PBEsol gives rhombohedral Sn3PtS7Te [#160] a formation energy of -0.38 eV atom⁻¹.
vdW-DF2 gives monoclinic PbGe2S3 [#11] (remark: doubtful: it includes the strain energy of another functional's geometry) a formation energy of -0.31 eV atom⁻¹.
RPA@r²SCAN predicts that cubic intermetallic MgNbCu4 [#216] has a formation energy of 0.09 eV atom⁻¹.
SCAN gives trigonal Ge3Sn4 [#164] (remark: doubtful: it includes the strain energy of another functional's geometry) a formation energy of 0.19 eV atom⁻¹.
PBE+U predicts that CaNi2O4 [P2/c] has a formation energy of -1.69 eV atom⁻¹.
r2SCAN predicts that tetragonal intermetallic SrPtGa6 [#123] has a formation energy of -0.56 eV atom⁻¹.
PBEsol gives monoclinic gallium aluminum phosphide (Ga2AlP3) [#8] a formation energy of -0.46 eV atom⁻¹.
SevenNet-l3i5 (machine-learned potential) predicts that rhombohedral As4S3 [#166] (remark: doubtful: it includes the strain energy of another functional's geometry) has a formation energy of -0.03 eV atom⁻¹.
optB88-vdW predicts that tetragonal lanthanum platinum gallium nitride (LaPtGaN) [#129] (remark: doubtful: it includes the strain energy of another functional's geometry) has a formation energy of -1.13 eV atom⁻¹.
PBEsol gives trigonal scandium titanium hafnium nitride (ScTiHfN) [#164] a formation energy of -0.99 eV atom⁻¹.
PBEsol predicts that tetragonal NaBaAgHfS4 [#112] has a formation energy of -1.33 eV atom⁻¹.
vdW-DF2 gives SnMo2S5Te [P3m1] a formation energy of -0.45 eV atom⁻¹.
r2SCAN predicts that NbCoCu4 [F-43m] has a formation energy of 0.13 eV atom⁻¹.
rev-vdW-DF2 predicts that orthorhombic tungsten zirconium telluride (WZrTe4) [#35] has a formation energy of -0.35 eV atom⁻¹.
optB88-vdW gives trigonal hafnium zirconium tin telluride (Hf2ZrSn2Te10) [#164] (remark: doubtful: it includes the strain energy of another functional's geometry) a formation energy of -0.56 eV atom⁻¹.
SevenNet-0 (machine-learned potential) predicts that Sc2Pd6B [Fm-3m] has a formation energy of -0.83 eV atom⁻¹.
LDA gives orthorhombic zirconium platinum silicide (Zr2PtSi2) [#71] (remark: doubtful: it includes the strain energy of another functional's geometry) a formation energy of -1.11 eV atom⁻¹.
PBEsol gives monoclinic intermetallic Co3PtPd3Al [#15] a formation energy of -0.15 eV atom⁻¹.
PBEsol predicts that monoclinic tantalum telluride (Ta6Te) [#15] has a formation energy of 0.11 eV atom⁻¹.
r2SCAN predicts that tetragonal P2S2Te [#139] has a formation energy of 0.51 eV atom⁻¹.
r2SCAN predicts that trigonal NbMoSiC3 [#156] (P3m1-ordered, unlike-pair fraction 21%) has a formation energy of 0.13 eV atom⁻¹.
r2SCAN predicts that tetragonal calcium hafnium titanium oxide (Ca3HfTiO7) [#107] has a formation energy of -3.45 eV atom⁻¹.
LDA gives rhombohedral Mg5PbSSe5 [#146] (remark: doubtful: it includes the strain energy of another functional's geometry) a formation energy of -1.09 eV atom⁻¹.
PBEsol predicts that monoclinic intermetallic Cs4CdZnSn2 [#12] has a formation energy of -0.20 eV atom⁻¹.
rev-vdW-DF2 predicts that monoclinic SnGe3P4 [#12] has a formation energy of 0.05 eV atom⁻¹.
SCAN+rVV10 predicts that trigonal tantalum oxide (TaO2) [#164] has a formation energy of -2.47 eV atom⁻¹.
MS2 predicts that cubic intermetallic ZrGa6 [#225] (remark: doubtful: it includes the strain energy of another functional's geometry) has a formation energy of -0.26 eV atom⁻¹.
r2SCAN predicts that CdSnBi2 [Pmmn] has a formation energy of 0.10 eV atom⁻¹.
SevenNet-l3i5 (machine-learned potential) gives CsPbGeO3F [P-6m2] a formation energy of -1.60 eV atom⁻¹.
r2SCAN predicts that TiFe2Zn [P4/mmm] (remark: doubtful) has a formation energy of -0.05 eV atom⁻¹.
optPBE-vdW gives rhombohedral Ga7P2Bi2Sb3 [#160] a formation energy of -0.11 eV atom⁻¹.
r2SCAN predicts that trigonal calcium magnesium copper antimonide (CaMgCu2Sb2) [#164] has a formation energy of -0.51 eV atom⁻¹.